{"formula": "bare Ru(0001)", "case": "Ti atom (in C6H18N3Ti; bonded to 3 N, and to 3 Ru of the surface) of the adsorbed product of the step Ti(NMe2)4 → Ti(NMe2)3* + NMe2*, coverage 0.99 per nm²", "xc": "r2SCAN+rVV10", "remark": "the product may have lower forms", "d_min(Ti–N) [Å]": 1.92, "longest Ti-N bond distance [Å]": 2.04, "shortest Ti(adsorbate)–Ru(surface) bond length [Å]": 2.49, "distance from Ti to the farthest surface Ru atom bonded to it [Å]": 2.76, "height h above the top non-H atom of the adsorbate-free slab [Å]": 2.2}
{"formula": "initially uncovered monoclinic-phase ZrO2 (-111) facet following adsorption of 3.0 HBr per square nanometre", "case": "A = 1.33 nm² per surface cell", "xc": "HSE06//r2SCAN+rVV10", "remark": "a rebuilt layer, which a real surface needn't reach", "vacuum level shift relative to the unmodified surface, referenced to the electrostatic potential deep in the slab [eV]": 0.52}
{"formula": "Si32P4O74 model of phosphosilicate glass with one phosphorus atom per eight silicon atoms", "case": "reaction P-O + H2 → P-H + H-O of one molecule with one P-O bond, at one 1.55 Å bond chosen for a low-energy saddle point, where the P under attack has 4 O neighbours and the leaving O has 1 P and 1 Si, its other bond lying at 147° to this one", "xc": "PBE0-D3(BJ) on r2SCAN+rVV10 geometries", "remark": "barely checked against measurements; the glass is a bond-switching model; probably about 0.2 eV too low, to judge by coupled cluster on molecules; the highest of 2 saddles; the H passes by way of another atom; a higher saddle may lie on the way", "transition state energy ETS (referenced to the free gas and pristine glass) [eV]": 2.03, "activation barrier ΔE‡ referenced to the molecule's most stable precursor state at the bond [eV]": 2.06}
{"formula": "amorphous SiO2 surface with an OH density of 4.1 nm⁻²", "case": "reaction O-H* + HfCp2Cl2 → O-Hf(C5H5)2Cl* + HCl (HfCp2Cl2 = dichlorobis(cyclopentadienyl)hafnium) at a full inhibitor layer of bis(dimethylamino)dimethylsilane (bound by SiMe2(NMe2)2 + H* → SiC4H12N* + C2H7N; 2.1 per nm²), slab cell with a surface area of 1.45 nm²", "xc": "HSE06-D3(BJ)//r2SCAN+rVV10", "remark": "not checked against measurements; one patch of a glass that a learned potential made; the slab has a lower form", "energy of the adsorbed products relative to the separated reactants [eV]": 0.95, "ΔE, separated reactants → separated products [eV]": 1.10}
{"formula": "short-circuited TiN(111)/Pca2_1-Hf0.5Zr0.5O2(001)/TiN(111) heterostructure with each electrode terminated by its Ti plane", "case": "ordered alloy slab spanning 8 cation planes, NaCl-structure TiN constrained to the film's in-plane lattice, one domain, abrupt interfaces, 1/2 extra nitrogen per outermost cation at the top interface, P referenced to cubic fluorite and pointing at that interface", "xc": "RPBE on r2SCAN+rVV10 geometries", "remark": "not checked against measurements; a band edge is near the Fermi level in r2SCAN+rVV10, so carriers may spill into the film", "internal electric field along the film normal (positive along the polarization) [MV/cm]": -2.6}
{"formula": "3C-SiC", "sg": "F-43m", "case": "In on C's site, charge +2, 3 unpaired electrons, no free-carrier scattering, 1e20 defects/cm³", "xc": "HSE06 (partly with r2SCAN force constants) + T-matrix and Boltzmann transport", "remark": "the same calculation in r2SCAN missed its lab check on dopants that give free carriers; the defect's scattering is probably a little low; leaves out scattering by the defect's spin or reorientation; from a small supercell, whose images affect the defect strongly", "mode-averaged phonon-defect scattering rate at ν = 2 THz [ns⁻¹]": 3.9, "mode-averaged phonon-defect scattering rate at ν = 3 THz [ns⁻¹]": 890, "mode-averaged phonon-defect scattering rate at ν = 4 THz [ns⁻¹]": 35, "mode-averaged phonon-defect scattering rate at ν = 6 THz [ns⁻¹]": 46, "mode-averaged phonon-defect scattering rate at ν = 8 THz [ns⁻¹]": 160, "mode-averaged phonon-defect scattering rate at ν = 12 THz [ns⁻¹]": 150}
{"formula": "model 3 of the SiO2/Si(001) interface", "case": "Si dangling bond (backed by three Si, a model of the Pb1 centre) with added F near the interface, depth in Si = 1.1 Å, relative to interface 1", "xc": "HISS", "remark": "one site in one model; the site was built around H, so may be tight; a lower structure may be missing; not checked against measurements", "passivation reaction energy ΔEr (products minus reactants, F2 molecules as the atom reservoir, EF at mid-gap of Si) [eV]": -4.80, "E(products) − E(reactants) for passivation by HF yielding 1/2 H2, with εF at silicon midgap [eV]": -1.76}
{"formula": "Ca1 Ge2 Ir2", "sg": "I4/mmm, tetragonal", "case": "crystal structure from r2SCAN", "xc": "PBEsol + Boltzmann transport with a constant mean free path", "remark": "the same calculation in r2SCAN missed its lab check", "Hall carrier density at 295 K from the absolute value of the average Hall coefficient [×10²² cm⁻³]": 13.5, "Hall-effect mobility at 295 K per nm of carrier mean free path [cm²/Vs]": 0.244}
{"formula": "ionization equilibrium [VO(C2HO4)(OH)(H2O)2]⁺ ⇌ H⁺ + [VO(C2O4)(OH)(H2O)2] in aqueous media", "case": "ligand, in any protonation state: oxalate", "xc": "PBE0-D3(BJ)/SMD//B3LYP-D4 with 12 explicit outer waters", "remark": "the same calculation in ωB97M-V/SMD missed its lab check; the method's mean absolute error on like measurements is 2.2 log units; a species often fell apart among outer waters", "pK_a at 25 °C": -7.3}
{"formula": "gas-phase oxidative addition of HCl to Ru(CO)4 to form RuHCl(CO)4", "xc": "transition-state theory with Eckart tunneling on ωB97M-V//ωB97X-D3(BJ)", "remark": "this method missed its lab check on rates; part of the path wasn't followed, so the barrier may be higher; overstated, as the saddle lies below the reactants; may be far slower at low pressure", "log10 k at 100 °C (high-pressure limit, k in cm³ molecule⁻¹ s⁻¹)": -11.1, "log10 k at 200 °C (high-pressure limit, k in cm³ molecule⁻¹ s⁻¹)": -11.6, "log10 k at 300 °C (high-pressure limit, k in cm³ molecule⁻¹ s⁻¹)": -11.9, "log10 k at 400 °C (high-pressure limit, k in cm³ molecule⁻¹ s⁻¹)": -12.0}
{"formula": "TiO2 in the rutile structure", "case": "(111) film clamped to the lattice of SnO2, space group Cc, the ideal rutile cell's axes a ≤ b", "xc": "PBEsol", "remark": "not checked against measurements", "lattice parameter a [Å]": 4.768, "length of lattice vector b [Å]": 4.768, "c [Å]": 2.947, "Vf.u. [Å3]": 33.38, "max. cell-angle deviation from 90° [deg]": 3.3}
{"formula": "amorphous HfO2 surface with an OH density of 6.7 nm⁻²", "case": "reaction O-H* + HfCp(NMe2)3 → O-Hf(C5H5)(NMe2)2* + HNMe2 (HfCp(NMe2)3 = (cyclopentadienyl)tris(dimethylamido)hafnium) at a full inhibitor layer of acetic acid (bound by AcOH + OH* → C2H3O2* + H2O; 6.7 per nm²), less one molecule per cell,, 1.19 nm² supercell, gas pressure 10 Pa", "xc": "transition-state theory on r2SCAN+rVV10", "remark": "not checked against measurements; a surface atom is drawn up, over an unknown barrier; from a constrained structure, not a true saddle; one patch of a glass that a learned potential made; other bonds change too; the top may be a constrained point on the way into the layer; with estimated vibrations", "base-10 logarithm of the reverse rate coefficient in s⁻¹ at 250 °C": -9.3}
{"formula": "the reaction C2H4* → 2 CH2* on Al/Rh-terminated RhAl(110)", "xc": "r2SCAN+rVV10//rev-vdW-DF2", "remark": "not checked against measurements", "ΔE of reaction with adsorbates at infinite separation [eV]": 1.33}
{"formula": "YAl3N4", "sg": "Cm", "case": "Ru on Y's site, an ordered alloy", "xc": "DD-RSH-CAM", "dNN(Ru–N) at q = 0 [Å]": 2.00, "magnitude of the Ru displacement from its lattice site for defect charge 0 [Å]": 0.08, "dNN(Ru–N) at q = -1 [Å]": 2.08, "magnitude of the Ru displacement from its lattice site for defect charge -1 [Å]": 0.13, "dNN(Ru–N) at q = -2 [Å]": 2.10, "magnitude of the Ru displacement from its lattice site for defect charge -2 [Å]": 0.30}
{"formula": "adsorbed H2 on an isolated S-deficient MoS2 monolayer, one out of every 16 upper-face S atoms being absent", "case": "molecular adsorption, coverage 0.72 nm⁻²", "xc": "HSE06-D3//r2SCAN+rVV10", "remark": "not checked against measurements; at best metastable, as a reacted form is lower in r2SCAN+rVV10", "adsorbate binding energy Eb (more negative = stronger binding) [eV]": -0.07}
{"formula": "wurtzite GaN with 4.17% Be and 4.17% Sn on the cation sublattice", "case": "fully relaxed Ga44Be2Sn2N48 supercell, one special quasi-random structure", "xc": "r2SCAN+rVV10", "CN_eff(N)": 4.0, "mean bond length at N sites [Å]": 1.942}
{"formula": "low-density amorphous structure of InGaZnO4 at 5.53 grams per cubic centimetre", "case": "O atom (bonded to 1 In and 2 Ga; 3.73 Å from the defect) at interstitial H (charge -1; as H on metal; nearest metals Zn at 1.6 Å, Zn at 1.7 Å, Zn at 2.9 Å, Zn at 3.1 Å and In at 3.3 Å)", "xc": "LAK on r2SCAN geometries", "remark": "such values missed their lab check; a learned potential made the glass; usually not the lowest form at this charge", "nuclear quadrupole coupling constant C_Q of ¹⁷O [MHz]": 4.87}
{"formula": "the aqueous reaction HF + Sc(OH)2(OScF2(H2O))(H2O) → ScF3(H2O) + Sc(OH)3(H2O)", "case": "undissociated molecules at 1 mol/L in pure water, no explicit solvent", "xc": "ωB97M-V/C-PCM//B3LYP-D4", "remark": "checked against only a few measurements", "ΔG_rxn at 25 °C [kJ mol⁻¹]": -18.6}
{"formula": "w-AlN with Mg at 12.5% of the metal sites and charge-balancing vacancies at 4.17% of the N sites", "case": "fully relaxed Al42Mg6N46 supercell, one special quasi-random structure", "xc": "r²SCAN", "remark": "the same calculation in r2SCAN+rVV10 missed its lab check", "electronic dielectric constant in the basal plane": 4.40, "ε∞,∥": 4.65}
{"formula": "CH2FCH2⁻(g, loosely bound complex) → C2H4(g) + F⁻(g)", "case": "parent molecule: 2-fluoroethyl radical", "xc": "ωB97M-V//ωB97X-D3(BJ)", "remark": "not checked against measurements", "D(0 K) [eV]": 0.48}
{"formula": "amorphous In-Ga-Zn oxide (In:Ga:Zn = 2:3:1)", "case": "Ga atom (bonded to 4 O; 3.37 Å from the defect) at an O vacancy holding one H (charge -1; as H on metal; the missing O was bonded to 1 In, 2 Ga and 1 Zn; nearest metals Zn at 1.5 Å, Ga at 1.8 Å, Ga at 2.1 Å, Zn at 2.6 Å and In at 3.6 Å)", "xc": "HSE06 on r2SCAN geometries", "remark": "such values missed their lab check; a learned potential made the glass; metals trap two of the electrons, and in HSE06 such forms are almost never as stable as charge +1", "NQCC C_Q for Ga-71 [MHz]": -15.1}
{"formula": "organosilicate glass (SiCOH) with 25% of the bridging O atoms replaced by CH2 (Si32C16O48H32 supercell)", "case": "one Ar atom, at the limiting constriction of one cell, ringed by 8 Si, 2 C and 6 O atoms, centre 1.72 Å from the nearest atom of the unperturbed matrix, nearest contact Ar–H at 2.66 Å", "xc": "transition-state theory on r2SCAN+rVV10", "remark": "not checked against measurements; the glass is a bond-switching model; uncertain by an order of magnitude or more; a real film may be far more permeable", "log₁₀[P/(mol m⁻¹ s⁻¹ Pa⁻¹)] (that cell, dilute gas, 200 °C)": -20.5, "log₁₀[P/(mol m⁻¹ s⁻¹ Pa⁻¹)] (that cell, dilute gas, 400 °C)": -18.4}
{"formula": "gaseous NiF(dmamp)", "case": "name: (1-dimethylamino-2-methyl-2-propoxo)fluoronickel", "xc": "ωB97M-V//ωB97X-D3(BJ)", "remark": "spin-contaminated", "proportion of Ni 3d character in the vertically ionised molecular orbital [%]": 27, "proportion of N 2p character in the vertically ionised molecular orbital [%]": 26, "proportion of O 2p character in the vertically ionised molecular orbital [%]": 25, "proportion of H 1s character in the vertically ionised molecular orbital [%]": 6, "proportion of F 2p character in the vertically ionised molecular orbital [%]": 5, "RMS radius of the orbital vacated by vertical ionization [Å]": 1.8}
{"formula": "N3 Nb4", "sg": "I4/mmm, tetragonal", "case": "migration of the W interstitial", "xc": "optB86b-vdW on r2SCAN geometries", "remark": "not checked against measurements; a lower path may be missing", "Em in the (001) plane [eV]": 2.75, "3D migration barrier [eV]": 2.92, "transition-state solution energy of W, highest saddle, vs. elemental bulk W [eV]": 10.45}